A Ga atom (bonded to 4 O; 3.61 Å from the defect) at an O vacancy (charge 0; the missing O was bonded to 3 Ga; nearest metals Ga at 1.4 Å, Ga at 1.6 Å, Ga at 2.3 Å, Ga at 3.1 Å and Ga at 3.6 Å) in a-Ga2O3 was studied in r2SCAN (remark: not checked against measurements; a learned potential made the glass; with the core hole its sign may differ), where its initial-state ΔBE(Ga 1s) vs. the Ga mean in the defect-free film equals 0.42 eV and its ΔE_B(Ga 1s, initial state) with respect to the same site in the defect-free cell equals 0.11 eV.
Within HSE06, substitutional N on the O site in anatase (TiO2) (net spin 1 μB at charge +2 and 0 μB at charge +1, in a metastable form at charge +2) (remark: one charge is never the lowest (negative U)) is found to have an ε(2+/1+) − E_v of 2.48 eV and an E_c − ε(2+/1+) of 1.20 eV.